DFT results

r2SCAN run on zinc-blende SiC, antimony substitutional on carbon (Sb_{C}), charge +1 finished: distance of the antimony atom from its nominal lattice position = 0.00 angstrom
harmonic transition-state theory on optB88-vdW//rev-vdW-DF2 run on *CCHCCHO + *O → *CCHCCO + *OH on Ru(101̄1) (remark: the same calculation in rev-vdW-DF2 missed its lab check on barriers) finished: log10 k_fwd (s⁻¹ per site, unit coverages) at 200 °C = -6.0, log10 k_fwd (s⁻¹ per site, unit coverages) at 300 °C = -2.6, log10 k_fwd (s⁻¹ per site, unit coverages) at 400 °C = -0.3, log10 of the reverse rate constant in s⁻¹ at 300 °C, per site at unit coverages = 1.3
r2SCAN+rVV10 run on polar orthorhombic (Pca21) ZrO2 with Mo on 12.5% of the cation sites and compensating vacancies on 6.25% of the cation sites, stress-free, one quasi-random Zr26Mo4O64 cell finished: average dynamical charge of Mo, Born (transverse) = 6.06 e, average dynamical charge of Zr, Born (transverse) = 5.46 e, average dynamical charge of O, Born (transverse) = -2.60 e
PBEsol + Boltzmann transport with a constant relaxation time run on Lu₃Pd₄ intermetallic (space group R3̄), r2SCAN structure (remark: the same calculation in r2SCAN missed its lab check on Hall coefficients for a constant mean free path; the mean Hall coefficient's sign depends on the scattering that is assumed) finished: ordinary low-field Hall coefficient RH for B ∥ a at 295 K (negative for electrons) = -1.93 ×10⁻¹⁰ m³/C, weak-field ordinary Hall constant at 295 K for a c-axis field (positive if hole-like) = -1.10 ×10⁻¹⁰ m³/C, directionally averaged low-field Hall coefficient R0 at T = 295 K = -1.66 ×10⁻¹⁰ m³/C
transition-state theory on rev-vdW-DF2//r2SCAN+rVV10 run on pristine Mo(110), reaction BuPO3H2 → PC4H11O2* + O* (BuPO3H2 = butylphosphonic acid), 1.12 nm² cell, gas at 10 Pa (remark: this method missed its lab check on sticking probabilities; with estimated vibrations) finished: lg(r_net / s⁻¹) per site, competing pathways excluded, T = 150 °C = 4.2, lg(r_net / s⁻¹) per site, competing pathways excluded, T = 250 °C = 4.3, lg(r_net / s⁻¹) per site, competing pathways excluded, T = 350 °C = 4.3, lg(r_net / s⁻¹) per site, competing pathways excluded, T = 450 °C = 4.2
r2SCAN run on wurtzite ZnO, fluorine–magnesium complex (F_{O}–Mg_{Zn}), charge +1, atom: O with 1 Mg at 1.94 Å and 3 Zn at 1.97 to 1.98 Å, 1.9 Å from the defect finished: QTAIM atomic charge of O in the ground state = -1.36 e, Δq_Bader(O) relative to the pristine bulk = -0.09 e
r2SCAN run on Al,Sc-codoped polar orthorhombic (Pca2_1) HfO₂ with Al on 6.25% and Sc on 6.25% of the cation sites and compensating vacancies on 3.12% of the O sites, stress-free, one quasi-random Hf28Al2Sc2O62 cell, single domain, axis 1 the long one and 3 along the polarization as counted from fluorite (remark: not checked against measurements) finished: elastic constant C44 = 48 GPa, elastic constant C55 = 34 GPa, elastic constant C66 = 70 GPa
harmonic transition-state theory on r2SCAN+rVV10//rev-vdW-DF2 run on reaction Ti(CH3CH(CH3)O)4* → Ti(CH3CH(CH3)O)3* + CH3CH(CH3)O* on Si-terminated C49-TiSi2(021) (axes a < c < b) (remark: the same calculation in rev-vdW-DF2 missed its lab check on barriers) finished: base-10 logarithm of the forward reaction rate constant in s⁻¹ at 200 °C = 9.2, base-10 logarithm of the forward reaction rate constant in s⁻¹ at 300 °C = 9.9, base-10 logarithm of the forward reaction rate constant in s⁻¹ at 400 °C = 10.4, log10 of the reverse rate constant in s⁻¹ at 300 °C, per site at unit coverages = 1.8, log₁₀ of the surface reaction probability per collision from the gas phase at 300 °C = 0.0
r2SCAN on HSE06 geometries run on w-AlN, vacancy–vacancy complex (V_{Al}–V_{N}), charge +3, spin 3/2, about Cs symmetry, nucleus: N with 3 Al at 1.88 to 1.90 Å, with the most spin, mean of 3 alike (remark: a state with opposed spins is lower; the ground state is unsure) finished: ¹⁴N nuclear quadrupole coupling constant = 5.66 MHz, spin density integrated over the atom's Voronoi cell = 0.834 electrons
transition-state theory on HSE06-D3(BJ)//r2SCAN+rVV10 run on a-Si₃N₄ with 4.3 NH₂/nm² and 4.3 NH/nm², MoCl5 adsorbed on a full inhibitor layer of CF3C2H4SH (bound by CF3C2H4SH + NH2* → C3H4SF3* + NH3; 3.4 per nm²), 1.16 nm² cell (remark: not checked against measurements; one patch of a glass that a learned potential made; the slab has a lower form; with estimated vibrations) finished: log10 of the first-order rate constant for molecular desorption in s⁻¹ at 250 °C = 12.2
r2SCAN-D4//ωB97X-D3(BJ) run on gaseous Hf(NMe2), name: (dimethylamido)hafnium (remark: not checked against measurements) finished: vertical ionization potential = 5.97 eV, adiabatic ionization energy (AIE) = 5.88 eV
rev-vdW-DF2 run on reaction Al(iPr-amd)(CH3)* → Al(CH3)* + iPr-amd* on Al-terminated θ-CuAl2(001), iPr-amd: N,N'-diisopropylacetamidinate (remark: the saddle has no imaginary mode on a rigid slab) finished: Al–N distance in the transition state, breaking bond = 3.33 angstrom, ZPVE correction to the forward barrier height = -0.03 eV
r2SCAN-D4//ωB97X-D3(BJ) run on Mn(CO)₂ + Cl⁻ channel of DEA to gaseous MnCl(CO)₂ (remark: not checked against measurements) finished: 0 K thermochemical limit for the reaction = 0.23 eV
HSE06 run on HfO2/SiO2 on Si(001) (model 2), Si atom (bonded to 4 O at 1.60 to 1.63 Å; 2.2 Å into the amorphous SiO2 from the Si/SiO2 interface at the channel's lower face) in a stack (remark: one small model of the interface) finished: IAO partial charge on Si in the ground state = 1.83 e
r2SCAN ΔSCF on HSE06 geometries run on amorphous InGaZnO₄ with an amorphous Al₂O₃ overlayer, O atom (bonded to 1 H at 0.99 Å, 1 Ga at 1.90 Å and 1 Zn at 1.99 Å; bonded to the added H; 2.2 Å into the amorphous InGaZnO4 from the interface) at a Ga vacancy with added 2 H (charge +1; 2.0 Å into the amorphous InGaZnO4 from the interface) in a stack (remark: atoms' shifts narrowly missed their lab check; one small model of the interface; includes a wider rearrangement of the stack; a lower structure may be missing) finished: O 1s CLS vs. mean BE inside defect-free a-InGaZnO₄ = 1.84 eV
r2SCAN run on SrTiO3 (space group Pm-3m), cubic perovskite structure, in shear on (110) along [001], other stresses relaxed (remark: in r2SCAN the structure is unstable, or nearly so, even before it's strained) finished: relative change in shear-plane spacing at 21% shear strain = 1.9 %, relative change in shear-plane spacing at 24.5% shear strain = 2.7 %, relative change in shear-plane spacing at 28% shear strain = 3.7 %, relative change in shear-plane spacing at 31.5% shear strain = 4.8 %, relative change in shear-plane spacing at 35% shear strain = 6.2 %, relative change in shear-plane spacing at 38.5% shear strain = 7.6 %
RPBE//r2SCAN+rVV10 run on clean rutile SnO₂(110) surface, reaction Sn(OCH3)* + CH3OH(g) → Sn(OCH3)2* + H* (on O) at a top Sn atom (originally bonded to 5 O), 1.29 nm² cell (remark: not checked against measurements; a state may be metastable; sensitive to the slab's thickness) finished: ΔE of ligand uptake = 0.47 eV
HSE06-D3//r2SCAN+rVV10 run on CH2 adsorbed on amorphous Al2O3 with 7.2 OH per nm², coverage 0.90 per nm², intact (remark: not checked against measurements; one small patch, and a learned potential made the glass; the surface is metastable, as it has a lower form; at best metastable, as a reacted form is lower in r2SCAN+rVV10; a bond of the surface opens) finished: Ead (negative values indicate attraction to the surface) = -2.54 eV
rev-vdW-DF2 run on TiCl₄ adsorbate on γ-phase TiAl(110) with Al termination finished: d_min(Ti_ads-Ti_surf) = 2.77 angstrom, shortest Ti–Al bond length between adsorbate and surface = 2.95 angstrom, shortest Cl–Al bond length between adsorbate and surface = 2.34 angstrom, d(Ti–Cl) in the adsorbate = 2.44 angstrom
r2SCAN+rVV10 run on a free-standing (110) film of 8 cation layers cut from monoclinic (P21/c) HfO2, with 3 HCl taken up on each face per 38 Å² cell (remark: not checked against measurements; some molecules are loosely bound and turn easily; sensitive to the arrangement of H) finished: average bond length d of OH with 3 cation neighbors on the lower-vacuum-level side = 2.21 angstrom, average net Bader charge of OH with 3 cation neighbors at the lower-vacuum-level surface = -0.68 e, mean Bader charge of H2O bound to no cations (at the face with the lower vacuum level) = 0.04 e
r2SCAN-D4//ωB97X-D3(BJ) run on gas-phase ligand-exchange intermediate (reactants MoOF₄ + Al(CH₃)₂Cl, products MoOClF₃ + Al(CH₃)₂F), singlet, with both the old and the new bonds (remark: not checked against measurements) finished: ΔH_298 with respect to the isolated reactants = -100.1 kJ/mol
RPBE//rev-vdW-DF2 run on H transfer from adsorbed CH₃OH to the Ni/Si-terminated NiSi(010) surface (unit cell with b < a < c) to give CH₃O* and H* finished: intrinsic activation energy of the surface step, from the adsorbed reactant = 0.19 eV, energy of the activated complex relative to the reactant in the gas phase = -0.04 eV
CCSD(T)//ωB97X-D3(BJ) run on gas-phase EI fragmentation Ti(OH) + e⁻ → [OH]⁺ + Ti + 2e⁻ (remark: not checked against measurements; a ground state's spin is unsure) finished: 0 K thermochemical limit for the reaction = 17.29 eV
LAK run on an O vacancy in a stack of amorphous SiO2 between Mo(110) electrodes with 1.8 more O per nm², 1.7 Å from the electrode's outer plane at interface 1, at a site bonded to 2 Mo + 1 Si, 8.9×10¹³ per cm² (remark: one site in one model; only metastable here) finished: number of electrons the electrode gains from the defect, from Bader analysis = 0.33
harmonic transition-state theory on optB88-vdW//rev-vdW-DF2 run on reaction cyclo[CH2CH2CH2CHCHCH]* → chd* + H* on Ru/Si-terminated CsCl-type RuSi(110), chd: 1,3-cyclohexadiene (remark: the same calculation in rev-vdW-DF2 missed its lab check on barriers) finished: base-10 logarithm of the forward reaction rate constant in s⁻¹ at 200 °C = 5.1, base-10 logarithm of the forward reaction rate constant in s⁻¹ at 300 °C = 6.5, base-10 logarithm of the forward reaction rate constant in s⁻¹ at 400 °C = 7.5, log10 of the reverse rate constant in s⁻¹ at 300 °C, per site at unit coverages = 5.7
TASK on r2SCAN geometries run on heavily doped Si (Fd-3m) with B substituting for 0.781% of the host atoms (3.9×10²⁰ cm⁻³), periodic array of neutral dopants, at the undoped r2SCAN lattice, no spin-orbit coupling (remark: not checked against measurements) finished: depth of EF below the valence-band edge for rigid undoped-host bands with the same hole count = 0.187 eV, density of states at EF with the host bands unperturbed and EF shifted to give the same hole concentration = 3.2e+21 per eV per cm³
RPBE//rev-vdW-DF2 run on CH₂NH* → CH₂N* + H* on Al/Co-terminated CoAl(110) (remark: not checked against measurements) finished: ΔrE for separately adsorbed species = -0.57 eV
r2SCAN on HSE06 geometries run on alpha-quartz SiO₂ (space group P3₂21), gold at an interstitial site (Auᵢ), charge 0, spin 1/2, about C1 symmetry, nucleus: O with 2 Si at 1.62 to 1.63 Å, 3.07 Å from the atom with the most spin (remark: this charge is never the stable one; in a test radical the isotropic part was over 25% off the all-electron value) finished: ¹⁷O A_iso = -14.4 MHz, anisotropic ¹⁷O hyperfine coupling constant b (A∥ = a + 2b) = -1.53 MHz
r2SCAN on HSE06 geometries run on diamond cubic Si (space group Fd-3m), Ga on Si's site next to a vacancy of Si, charge 0, spin 1/2, about Cs symmetry, nucleus: Si with 4 Si at 2.35 to 2.37 Å, 5.95 Å from the atom with the most spin, mean of 2 alike finished: spin density integrated over the atom's Voronoi cell = 0.024 electrons
PBE0-D3(BJ) run on gaseous BCl2(hmds), hmds: bis(trimethylsilyl)amido finished: coordination bond length B-Cl, central atom to ligand = 1.776 angstrom, coordination bond length B-N, central atom to ligand = 1.397 angstrom, IAO charge on the central B = 0.24 e, q_Bader(B), central atom = 2.13 e
transition-state theory on HSE06-D3(BJ)//r2SCAN+rVV10 run on Cu₂O(100) with 5.6 bridging OH/nm² (model of native copper oxide), reaction O-H* + TiCl4 → O-TiCl3* + HCl, 1.43 nm² cell, gas at 10 Pa (remark: r2SCAN+rVV10 missed its lab check on sticking probabilities; with estimated vibrations) finished: log10 of the reactive sticking coefficient at 250 °C = 0.0
r2SCAN run on non-crystalline In–Ga–Zn oxide with [In]:[Ga]:[Zn] = 2:1:3, O atom (neighbours Zn at 2.06 Å (which has 4 O), In at 2.20 Å (5 O), In at 2.24 Å (5 O), In at 2.53 Å (6 O), In at 2.54 Å (6 O); 2.89 Å from the defect) at an O vacancy holding one H (charge 0; as H on metal; the missing O was bonded to 2 In, 1 Ga and 1 Zn; nearest metals In at 1.7 Å, In at 1.8 Å, Ga at 2.5 Å, Zn at 2.6 Å and Zn at 3.2 Å) (remark: a learned potential made the glass; this form is never the stable one in HSE06) finished: s-like net spin within the atom's PAW radius = 0.003 electrons, p-orbital spin population in the atom's PAW sphere = 0.053 electrons